Computed values

Crystal & Case & Theory & Remark & Result \\
\hline
a Ga dangling bond (backed by three N) with added H near the interface of Si3N4 on the polar faces of GaN & 0.6 Å into the GaN from interface 1, the Ga face, (0001), of GaN against Si3N4 & HISS & one site in one model; one charge is only metastable; a lower structure may be missing; the passivant doesn't stay bonded at the defect; a form with H as a separate proton is probably lower; the defect moves or rebonds away from this site; the same calculation in HSE06 missed its lab check & 0/-1 CTL relative to the GaN VBM 5.94 eV \\
oxygen vacancy with an added fluorine atom near the interface of SiO₂ deposited on the polar faces of GaN & 1.2 Å into the amorphous SiO2 from interface 1, the Ga face, (0001), of GaN against SiO2 & HSE06 & one site in one model; includes a wider rearrangement of the stack; this method missed its lab check & +1/-1 CTL relative to the GaN VBM 3.00 eV \\
N vacancy near the heterointerface of Al₀.₅Ga₀.₅N grown pseudomorphically on GaN(0001) & 0.9 Å into the GaN from interface 2, the N face, (000-1), of GaN against Al0.5Ga0.5N, at a site bonded to 1 Al + 3 Ga & r²SCAN & one site in one model; a metastable level in HSE06; the same calculation in HSE06 missed its lab check & +3/+2 CTL relative to the GaN VBM 0.05 eV \\
(V_O + 2H) defect near the interface of Al₂O₃ with the GaN(0001) substrate & 4.8 Å into the amorphous Al2O3 from interface 1, the Ga face, (0001), of GaN against Al2O3 & HISS & one site in one model; the passivant doesn't stay bonded at the defect; a nearby site is lower; a lower state of another sort isn't counted; the same calculation in HSE06 missed its lab check & +4/+2 CTL relative to the GaN VBM 1.04 eV \\